Simulation summary

We ran GGA-PBEsol on NaH6PO6 in P212121 (at 2.5 GPa) and found that its static k value is 7.
We ran rVV10 on TlGaSeTe in R3m, #160 (remark: doubtful: the gap is so narrow that the bands may be crossed or inverted) and found that its calculated band-gap energy is 0.1 eV.
When Cu3FeS4 in I-42m is calculated with HISS, the magnetic moment is 0.4 μB per atom.
We ran r²SCAN on Hf3Zr2N4 in C2/m (+2.4% biaxial strain in the (001) plane) and found that its cell parameter a is 10.85 Å, its b lattice parameter is 3.275 Å, its cell parameter along the c axis is 7.881 Å, its crystal density is 10.64 g/cm^3, its average nearest-neighbour interatomic distance is 2.224 Å and its d_min(N–first shell) is 2.191 Å.
We ran HSE on Cd3Hg2S5 in Imm2 and found that its calculated minimum direct energy gap is 1.292 eV.
When MgCdSn₄O₆ in Pm, #6 is calculated with MACE-MPA-0+D3(BJ) (machine-learned potential), the E_f is -1.5 eV atom⁻¹.
When Fe₃B in Pnma, #62 (+2% biaxial strain in the (010) plane) is calculated with GGA-PBEsol, the density of states N(E) averaged over approximately EF ± 0.4 eV is 0.952 states/eV per atom, the spin polarisation of the electronic states near the Fermi level is -1.70 %, the highest spin magnetic moment among all atomic sites is 2.173 μB, the E(ε) − E(0) is 7.406 meV atom⁻¹ and the average of the two in-plane principal stresses (tension taken as positive) is 5.594 GPa.
We ran GGA-PBEsol on ZnSn₂Se₃ in I4/mmm, #139 (remark: without LO-TO splitting) and found that its ω_max(Γ) is 195 1/cm.